Q: What does LDA give for HfTiSi2 (space group Amm2)?
A: The formation energy is -0.8 eV atom⁻¹.